Computed values

- clean monoclinic HfO2(-111), ordered monolayer of the phosphonic acid C2H7O3P (R-PO(OH)2 → RPO3H* + H*, R = ethyl, H* on a surface anion): BEEF-vdW on rev-vdW-DF2 geometries (remark: not checked against measurements; a small difference, which magnifies errors; at one density or more, a proton has passed between the heads, so the equation gives their average form; at one density or more, protons moved, so the layer isn't quite the equation's product) grafting energy per additional molecule between grafting densities of 2.29 and 4.58 nm⁻² (negative = favourable) -1.4 eV